First-principles data

* Li4Bi3 [Pmmm, No. 47]: r2SCAN spectral bandwidth of optical hyperbolicity 0.99 eV, C*_ab 5, CIELAB lightness 80, CIE a* 5, colour coordinate b* -3, lowest of the three principal plasma energies 3.24 eV
* Co2NiSi6 [P-3m1, No. 164]: r2SCAN spectral bandwidth of optical hyperbolicity 0.00 eV, C*_ab 12, CIELAB lightness 63, CIE a* 0.00, colour coordinate b* -12, lowest of the three principal plasma energies 5.26 eV
* CaAg2 [Imma, No. 74]: r2SCAN spectral bandwidth of optical hyperbolicity 0.00 eV, C*_ab 3, CIELAB lightness 90, CIE a* -1, colour coordinate b* 2, lowest of the three principal plasma energies 4.80 eV
* Hf2Zr2CN3 [R-3m, No. 166]: r2SCAN spectral bandwidth of optical hyperbolicity 0.00 eV, C*_ab 55, CIELAB lightness 89, CIE a* -2, colour coordinate b* 55, lowest of the three principal plasma energies 6.62 eV
* Rh3Ga3Ge4 [Im-3m, No. 229]: r2SCAN spectral bandwidth of optical hyperbolicity 0.00 eV, C*_ab 5, CIELAB lightness 71, CIE a* 3, colour coordinate b* -4, lowest of the three principal plasma energies 3.45 eV
* In3SbTe2 (IST) [Immm, No. 71]: r2SCAN+rVV10 spectral bandwidth of optical hyperbolicity 0.00 eV, C*_ab 6, CIELAB lightness 80, CIE a* -4, colour coordinate b* -5, lowest of the three principal plasma energies 5.50 eV
* TaNb5C6 [C2/m, No. 12]: r2SCAN spectral bandwidth of optical hyperbolicity 0.00 eV, C*_ab 13, CIELAB lightness 72, CIE a* 3, colour coordinate b* 13, lowest of the three principal plasma energies 6.76 eV
* CuZnSn [F-43m, No. 216]: r2SCAN spectral bandwidth of optical hyperbolicity 0.00 eV, C*_ab 19, CIELAB lightness 79, CIE a* -4, colour coordinate b* -19, lowest of the three principal plasma energies 8.33 eV
* K2In2BiSb [Cm, No. 8]: r2SCAN+rVV10 spectral bandwidth of optical hyperbolicity 0.00 eV, C*_ab 2, CIELAB lightness 71, CIE a* -1, colour coordinate b* -2, solar absorptance of a flat surface 59 %
* PtCu3Be4 [I4/mmm, No. 139]: r2SCAN spectral bandwidth of optical hyperbolicity 0.00 eV, C*_ab 16, CIELAB lightness 94, CIE a* -4, colour coordinate b* 16, lowest of the three principal plasma energies 7.98 eV
* TiVRe2 [Fm-3m, No. 225]: r2SCAN spectral bandwidth of optical hyperbolicity 0.00 eV, C*_ab 1, CIELAB lightness 78, CIE a* 0.00, colour coordinate b* 0.0, lowest of the three principal plasma energies 6.80 eV
* Pt2Si (diplatinum silicide) [I4/mmm, No. 139]: r2SCAN spectral bandwidth of optical hyperbolicity 0.00 eV, C*_ab 4, CIELAB lightness 82, CIE a* 1, colour coordinate b* 3, lowest of the three principal plasma energies 6.19 eV
* Ir4Sn7Ge [P-43m, No. 215]: r2SCAN spectral bandwidth of optical hyperbolicity 0.00 eV, C*_ab 6, CIELAB lightness 74, CIE a* 2, colour coordinate b* 6, lowest of the three principal plasma energies 5.16 eV
* SrCa2LaIr [P4/mmm, No. 123]: r2SCAN spectral bandwidth of optical hyperbolicity 0.00 eV, C*_ab 7, CIELAB lightness 75, CIE a* 5, colour coordinate b* -5, lowest of the three principal plasma energies 2.91 eV
* Ni2Al5Te2 [P-3m1, No. 164]: r2SCAN spectral bandwidth of optical hyperbolicity 0.00 eV, C*_ab 6, CIELAB lightness 66, CIE a* 4, colour coordinate b* -4, lowest of the three principal plasma energies 2.35 eV
* ScCu3Ga2 [P6_3/mmc, No. 194]: r2SCAN spectral bandwidth of optical hyperbolicity 0.08 eV, C*_ab 2, CIELAB lightness 81, CIE a* -1, colour coordinate b* 1, lowest of the three principal plasma energies 2.89 eV
* Zr3C2Cl2 [P6_3/mmc, No. 194]: r2SCAN spectral bandwidth of optical hyperbolicity 0.00 eV, C*_ab 20, CIELAB lightness 63, CIE a* 12, colour coordinate b* 15, solar absorptance of a flat surface 60 %
* Li5SiSb4 [C2/m, No. 12]: r2SCAN spectral bandwidth of optical hyperbolicity 1.51 eV, C*_ab 3, CIELAB lightness 82, CIE a* -2, colour coordinate b* 2, lowest of the three principal plasma energies 2.86 eV
* Ba2Pb5Te2 [P4/nmm, No. 129]: r2SCAN spectral bandwidth of optical hyperbolicity 0.48 eV, C*_ab 2, CIELAB lightness 77, CIE a* -2, colour coordinate b* 0.0, lowest of the three principal plasma energies 0.17 eV
* AlB4 [P6/mmm, No. 191]: r2SCAN spectral bandwidth of optical hyperbolicity 0.00 eV, C*_ab 47, CIELAB lightness 69, CIE a* 25, colour coordinate b* 40, lowest of the three principal plasma energies 7.09 eV
* Th2SBr2 [R-3m, No. 166]: r2SCAN+rVV10 spectral bandwidth of optical hyperbolicity 0.78 eV, C*_ab 17, CIELAB lightness 65, CIE a* 17, colour coordinate b* 3, lowest of the three principal plasma energies 0.27 eV
* In8SbAs7 [F-43m]: r2SCAN+rVV10 spectral bandwidth of optical hyperbolicity 0.00 eV, C*_ab 5, CIELAB lightness 70, CIE a* -1, colour coordinate b* 5, solar absorptance of a flat surface 64 %
* Co3GeSi5 [Cmce, No. 64]: r2SCAN spectral bandwidth of optical hyperbolicity 0.00 eV, C*_ab 10, CIELAB lightness 62, CIE a* 5, colour coordinate b* -8, lowest of the three principal plasma energies 2.73 eV
* LiGe [I4_1/amd, No. 141]: r2SCAN spectral bandwidth of optical hyperbolicity 0.00 eV, C*_ab 3, CIELAB lightness 79, CIE a* 2, colour coordinate b* -3, lowest of the three principal plasma energies 4.58 eV
* CaAlSi [Pnma, No. 62]: r2SCAN spectral bandwidth of optical hyperbolicity 0.00 eV, C*_ab 5, CIELAB lightness 75, CIE a* 5, colour coordinate b* -2, lowest of the three principal plasma energies 2.98 eV
* La2AcPo3 [Immm, No. 71]: r2SCAN spectral bandwidth of optical hyperbolicity 0.00 eV, C*_ab 22, CIELAB lightness 44, CIE a* 21, colour coordinate b* -6, lowest of the three principal plasma energies 3.96 eV
* InSnS2 [R-3m, No. 166]: r2SCAN+rVV10 spectral bandwidth of optical hyperbolicity 0.00 eV, C*_ab 13, CIELAB lightness 73, CIE a* -7, colour coordinate b* 11, lowest of the three principal plasma energies 4.90 eV
* NaCuMo2N4 [R-3m, No. 166]: r2SCAN+rVV10 spectral bandwidth of optical hyperbolicity 0.35 eV, C*_ab 9, CIELAB lightness 59, CIE a* 7, colour coordinate b* -5, lowest of the three principal plasma energies 0.88 eV
* BaMg2Cd4 [I4/mmm, No. 139]: r2SCAN spectral bandwidth of optical hyperbolicity 0.00 eV, C*_ab 3, CIELAB lightness 88, CIE a* -1, colour coordinate b* 2, lowest of the three principal plasma energies 4.39 eV
* vanadium dioxide(B) [C2/m, No. 12]: r2SCAN spectral bandwidth of optical hyperbolicity 0.08 eV, C*_ab 13, CIELAB lightness 46, CIE a* 12, colour coordinate b* -5, lowest of the three principal plasma energies 0.66 eV
* La2Cd17 [R-3m, No. 166]: r2SCAN spectral bandwidth of optical hyperbolicity 0.00 eV, C*_ab 2, CIELAB lightness 85, CIE a* 0.00, colour coordinate b* 2, lowest of the three principal plasma energies 3.68 eV
* Th2Te5 [C2/m, No. 12]: r2SCAN+D4 spectral bandwidth of optical hyperbolicity 0.84 eV, C*_ab 10, CIELAB lightness 63, CIE a* 4, colour coordinate b* -9, lowest of the three principal plasma energies 0.31 eV